{"formula": "tetragonal yttrium copper silicide (YCu4Si3)", "sg": "#123", "xc": "r²SCAN", "current spin polarization (I_maj − I_min)/(I_maj + I_min) [%]": 0.00, "ω_p,min over all directions [eV]": 5.27, "intraband plasma frequency maximised over crystal directions [eV]": 6.40, "resistivity–MFP product [10⁻¹⁶ Ω m²]": 11.9, "ρλ figure of merit along the optimum axis [10⁻¹⁶ Ω m²]": 10.8, "resistivity–mean free path product along the least favorable axis [10⁻¹⁶ Ω m²]": 14.6}
{"formula": "MoRu3", "sg": "P63/mmc", "xc": "r²SCAN", "current spin polarization (I_maj − I_min)/(I_maj + I_min) [%]": 0.00, "ω_p,min over all directions [eV]": 4.99, "intraband plasma frequency maximised over crystal directions [eV]": 6.80, "resistivity–MFP product [10⁻¹⁶ Ω m²]": 6.9, "ρλ figure of merit along the optimum axis [10⁻¹⁶ Ω m²]": 4.7, "resistivity–mean free path product along the least favorable axis [10⁻¹⁶ Ω m²]": 9.1}
{"formula": "rhombohedral Mo4Ru intermetallic", "sg": "#166", "xc": "r²SCAN", "current spin polarization (I_maj − I_min)/(I_maj + I_min) [%]": 0.00, "ω_p,min over all directions [eV]": 6.33, "intraband plasma frequency maximised over crystal directions [eV]": 6.63, "resistivity–MFP product [10⁻¹⁶ Ω m²]": 6.5, "ρλ figure of merit along the optimum axis [10⁻¹⁶ Ω m²]": 6.2, "resistivity–mean free path product along the least favorable axis [10⁻¹⁶ Ω m²]": 7.3}
{"formula": "CaAu4Si2", "sg": "Cmmm", "xc": "r²SCAN", "current spin polarization (I_maj − I_min)/(I_maj + I_min) [%]": 0.00, "ω_p,min over all directions [eV]": 5.67, "intraband plasma frequency maximised over crystal directions [eV]": 6.35, "resistivity–MFP product [10⁻¹⁶ Ω m²]": 12.1, "ρλ figure of merit along the optimum axis [10⁻¹⁶ Ω m²]": 11.6, "resistivity–mean free path product along the least favorable axis [10⁻¹⁶ Ω m²]": 12.4}
{"formula": "TiW3", "sg": "Immm", "xc": "r²SCAN", "current spin polarization (I_maj − I_min)/(I_maj + I_min) [%]": 0.00, "ω_p,min over all directions [eV]": 4.84, "intraband plasma frequency maximised over crystal directions [eV]": 6.28, "resistivity–MFP product [10⁻¹⁶ Ω m²]": 8.9, "ρλ figure of merit along the optimum axis [10⁻¹⁶ Ω m²]": 7.6, "resistivity–mean free path product along the least favorable axis [10⁻¹⁶ Ω m²]": 11.7}
{"formula": "cubic LiSc2Ir intermetallic", "sg": "#225", "xc": "r²SCAN", "current spin polarization (I_maj − I_min)/(I_maj + I_min) [%]": 0.00, "ω_p,min over all directions [eV]": 4.01, "intraband plasma frequency maximised over crystal directions [eV]": 4.01, "resistivity–MFP product [10⁻¹⁶ Ω m²]": 13.2, "ρλ figure of merit along the optimum axis [10⁻¹⁶ Ω m²]": 13.2, "resistivity–mean free path product along the least favorable axis [10⁻¹⁶ Ω m²]": 13.2}
{"formula": "InZr4N3", "sg": "P63/mmc", "xc": "r²SCAN", "current spin polarization (I_maj − I_min)/(I_maj + I_min) [%]": 0.00, "ω_p,min over all directions [eV]": 2.41, "intraband plasma frequency maximised over crystal directions [eV]": 2.56, "resistivity–MFP product [10⁻¹⁶ Ω m²]": 31.9, "ρλ figure of merit along the optimum axis [10⁻¹⁶ Ω m²]": 30.1, "resistivity–mean free path product along the least favorable axis [10⁻¹⁶ Ω m²]": 32.9}
{"formula": "hexagonal MgBe2 intermetallic", "sg": "#191", "xc": "r²SCAN", "current spin polarization (I_maj − I_min)/(I_maj + I_min) [%]": 0.00, "ω_p,min over all directions [eV]": 6.68, "intraband plasma frequency maximised over crystal directions [eV]": 8.09, "resistivity–MFP product [10⁻¹⁶ Ω m²]": 9.6, "ρλ figure of merit along the optimum axis [10⁻¹⁶ Ω m²]": 8.2, "resistivity–mean free path product along the least favorable axis [10⁻¹⁶ Ω m²]": 10.5}